F substituting for N (next to 3 Ti and 3 Zr) in HfZrTiN3 [P3m1] (1 in 12) was studied in DFT (PBE) (remark: doubtful: it includes the strain energy of another functional's geometry), where its substitutional energy equals 0.22 eV.
Within DFT (PBE), Pb replacing Ti (PbTi) in Ti₂CN [R3̄m] (on 1 of 14 sublattice sites) is found to have a substitutional energy of 9.06 eV.
Nb replacing Ta (NbTa) in TaRu₂Al [P4/mmm] (on 1 of 8 sublattice sites) was studied in r2SCAN meta-GGA (remark: doubtful: it includes the strain energy of another functional's geometry), where its substitutional energy equals 0.36 eV.
C substituting for N (site 2 of 4) in In3GaN4 [P3m1] (1 in 16) was studied in DFT-LDA (remark: doubtful: it includes the strain energy of another functional's geometry), where its substitutional energy equals 3.54 eV.
Substitutional Zr (ZrLi) in body-centered cubic lithium (on 1 of 54 sublattice sites) was studied in r2SCAN meta-GGA, where its substitutional energy equals 2.03 eV.
Hg substituting for Ga in GaAlP2 [P-4m2] (1 in 8) was studied in PET-OMat-S+D3(BJ) (machine-learned potential), where its substitutional energy equals 1.74 eV.
Sb substituting for Hf (site 1 of 2) in Hf3ReS8 [P-6m2] (1 in 9) was studied in PBE+D3(BJ), where its substitutional energy equals 4.63 eV.
Al replacing Si (AlSi) (site 4 of 4) in ordered Si₀.₅Ge₀.₅ [Pm] (on 1 of 16 sublattice sites) was studied in DFT (PBE), where its substitutional energy equals 0.47 eV.
Cd replacing Ag (CdAg) in Na₃AgIn₂ [Fd3̄m] (on 1 of 4 sublattice sites) was studied in DFT (PBEsol), where its substitutional energy equals 0.04 eV.
Ga substituting for Mg in dolomite-type MgCdC2O6 [R-3] (1 in 4) was studied in DFT (PBEsol) (remark: doubtful: it includes the strain energy of another functional's geometry), where its substitutional energy equals 4.65 eV.
P replacing O (PO) in cadmium indate [I4₁/amd] (on 1 of 16 sublattice sites) was studied in PBE+D3(BJ) (remark: doubtful: it includes the strain energy of another functional's geometry), where its substitutional energy equals 5.01 eV.
P replacing Te (PTe) (3-fold site) in PbSb₂Te₄ [R3̄m] (on 1 of 16 sublattice sites) was studied in DFT-LDA, where its substitutional energy equals 0.91 eV.
In replacing Sn (InSn) in SnSi₂Ge₃ [I4̄m2] (on 1 of 5 sublattice sites) was studied in PET-OMat-S (machine-learned potential), where its substitutional energy equals 0.25 eV.
As substituting for Si (site 9 of 9) in CSi3 [Pm] (1 in 18) was studied in r2SCAN meta-GGA (remark: doubtful: it includes the strain energy of another functional's geometry), where its substitutional energy equals 1.18 eV.
Ta replacing Zr (TaZr) (site 1 of 3) in ordered Hf₀.₂₅Zr₀.₇₅S₂ [Pm] (on 1 of 6 sublattice sites) was studied in SCAN (remark: doubtful: it includes the strain energy of another functional's geometry), where its substitutional energy equals 2.89 eV.
Within r2SCAN meta-GGA, Cd replacing Al (CdAl) in ordered In₀.₄Ga₀.₄Al₀.₂Sb [R3m] (on 1 of 4 sublattice sites) is found to have a substitutional energy of 0.66 eV.
Within SevenNet-l3i5 (machine-learned potential), C replacing N (CN) (site 2 of 4) in YSc₄GaN₆ [P2/m] (on 1 of 12 sublattice sites) is found to have a substitutional energy of 2.98 eV.
Within PBE+D3, Al replacing Si (AlSi) (site 4 of 5) in ordered Ge₀.₅Si₂.₅N₄ [Pm] (on 1 of 10 sublattice sites) (remark: doubtful: it includes the strain energy of another functional's geometry) is found to have a substitutional energy of 1.38 eV.
Within DFT (PBEsol), substitutional Li (LiAu) in gold [I4/mmm] (doped at 1 in 27, biaxially strained by +1.6% in the (001) plane) is found to have a substitutional energy of -1.35 eV.
Within r²SCAN+D3(BJ), Nb substituting for W in WMoSe3Te [P3m1] (1 in 4) is found to have a substitutional energy of -1.01 eV.
Within PET-OMAD-S (machine-learned potential), In substituting for Zn (site 3 of 3) in MgZnO2 [C2] (1 in 9) is found to have a substitutional energy of 0.99 eV.
Within DFT (PBEsol), Ta replacing Zr (TaZr) in cesium zirconium iodide [Fm3̄m] (on 1 of 4 sublattice sites) is found to have a substitutional energy of 2.90 eV.
Within DFT (PBE), Cu substituting for Mg (site 2 of 2) in MgZn2O3 [P3m1] (1 in 6) is found to have a substitutional energy of 5.00 eV.
Ga replacing Si (GaSi) in hafnium silicate [F4̄3m] (on 1 of 4 sublattice sites) was studied in MACE-MPA-0 (machine-learned potential), where its substitutional energy equals 4.74 eV.
Zn replacing In (ZnIn) (site 3 of 4) in ordered In₀.₈Ga₀.₂As₀.₄Sb₀.₆ [Cm] (on 1 of 12 sublattice sites) was studied in DFT-LDA (remark: doubtful: it includes the strain energy of another functional's geometry), where its substitutional energy equals 0.64 eV.
N replacing C (NC) in Zr₂InC MAX phase (on 1 of 8 sublattice sites) was studied in SevenNet-l3i5 (machine-learned potential), where its substitutional energy equals -1.51 eV.
Within PET-OMAD-S (machine-learned potential), Pd substituting for Pt (site 2 of 4) in Pt4NiSi5 [P3m1] (1 in 12) is found to have a substitutional energy of 0.35 eV.
Within DFT (PBEsol), Ba substituting for Sr in cubic SrTiO3 [Pm-3m] (1 in 8) (remark: doubtful) is found to have a substitutional energy of 0.40 eV.
Substitutional Co (CoRu) in ruthenium [Fm3̄m] (on 1 of 27 sublattice sites) was studied in PET-OMat-S (machine-learned potential), where its substitutional energy equals 0.33 eV.
Within r2SCAN meta-GGA, Y replacing La (YLa) (6-fold site) in La₃Ag₄Sn₄ [C2/m] (on 1 of 9 sublattice sites) (remark: doubtful: it includes the strain energy of another functional's geometry) is found to have a substitutional energy of 0.40 eV.
S replacing O (SO) in B1 zinc oxide (on 1 of 16 sublattice sites) was studied in AM05 (remark: doubtful: it includes the strain energy of another functional's geometry), where its substitutional energy equals 3.08 eV.
Within DFT-LDA, Ga replacing Al (GaAl) (site 2 of 4) in ordered In₀.₂Al₀.₈As₀.₈Sb₀.₂ [Imm2] (on 1 of 12 sublattice sites) is found to have a substitutional energy of 0.18 eV.